Calculated properties

* Pd<sub>2</sub>Ni<sub>2</sub>GeSi (P4mm): r2SCAN density of states within about 0.2 eV of the Fermi level 0.147 states/eV per atom
* Ti<sub>3</sub>Se<sub>2</sub>Te<sub>4</sub> (P-6m2): r2SCAN density of states within about 0.2 eV of the Fermi level 0.376 states/eV per atom
* Ir<sub>3</sub>Ni<sub>4</sub> (C2/m): mBEEF density of states within about 0.2 eV of the Fermi level 1.139 states/eV per atom
* Fe<sub>6</sub>IrSi (R-3m): r2SCAN+rVV10 density of states within about 0.2 eV of the Fermi level 0.633 states/eV per atom, spin polarisation near the Fermi level -37.43 %, largest spin moment on one atom 2.883 μB
* Fe<sub>5</sub>GaSi<sub>2</sub> (I4/mmm): PBEsol density of states within about 0.2 eV of the Fermi level 0.463 states/eV per atom, spin polarisation near the Fermi level 29.00 %, largest spin moment on one atom 2.289 μB, magnetocrystalline anisotropy (positive for an easy axis) -0.006 meV/atom, magnetocrystalline anisotropy per volume (positive for an easy axis) -0.088 MJ/m³, orbital moment of the most magnetic element 0.008 μB
* Pd<sub>7</sub>Pb (Fm-3m): PBEsol density of states within about 0.2 eV of the Fermi level 1.276 states/eV per atom, shear modulus (Hill average) 44.41 GPa, Young's modulus (Hill average) 123.2 GPa, elastic constant C11 211.6 GPa, elastic constant C12 166.1 GPa, elastic constant C44 69.34 GPa
* ZrCd<sub>3</sub> (Pm-3m): PBEsol density of states within about 0.2 eV of the Fermi level 0.800 states/eV per atom, mean Fermi velocity 3.925 10⁵ m/s, shear modulus (Hill average) 36.20 GPa, Young's modulus (Hill average) 95.80 GPa, elastic constant C11 113.9 GPa, elastic constant C12 78.61 GPa
* RuPt<sub>4</sub>NiSi<sub>4</sub> (Amm2): r2SCAN+SOC density of states within about 0.2 eV of the Fermi level 0.451 states/eV per atom
* In2SmO4Cl (P4/mmm, tetragonal): SOGGA density of states within about 0.2 eV of the Fermi level 0.594 states/eV per atom, spin polarisation near the Fermi level 88.33 %, largest spin moment on one atom 4.844 μB
* Sc<sub>4</sub>SiTe<sub>3</sub> (Pm-3m): r2SCAN density of states within about 0.2 eV of the Fermi level 0.469 states/eV per atom, shear modulus (Hill average) 43.06 GPa, Young's modulus (Hill average) 107.8 GPa, elastic constant C11 172.7 GPa, elastic constant C12 22.32 GPa, elastic constant C44 29.12 GPa
* Cu3In2Bi (Amm2): vdW-DF-C09 density of states within about 0.2 eV of the Fermi level 0.339 states/eV per atom
* C11b Ti<sub>2</sub>Pd, [001] axis strained uniaxially by +1%: LDA density of states within about 0.2 eV of the Fermi level 0.676 states/eV per atom, mean Fermi velocity 3.944 10⁵ m/s
* W3Ru2 (R-3m): LAK density of states within about 0.2 eV of the Fermi level 0.643 states/eV per atom
* WTe<sub>3</sub> (Cmcm), [001]–[100] shear strain: +5.4%: LDA density of states within about 0.2 eV of the Fermi level 0.407 states/eV per atom, energy relative to the unstrained cell 13.62 meV/atom, shear stress 3.291 GPa
* Fr<sub>2</sub>CuCl<sub>5</sub> (P4/mmm), (001) biaxial strain, ε<sub>∥</sub> = +1.5%, ε<sub>⊥</sub> = 0: PBEsol density of states within about 0.2 eV of the Fermi level 0.512 states/eV per atom, spin polarisation near the Fermi level 49.14 %, energy relative to the unstrained cell 0.698 meV/atom, mean in-plane stress, positive in tension 0.324 GPa
* Ba<sub>2</sub>CaNbS<sub>6</sub> (C2/m), at 4 gigapascals: PBEsol density of states within about 0.2 eV of the Fermi level 0.363 states/eV per atom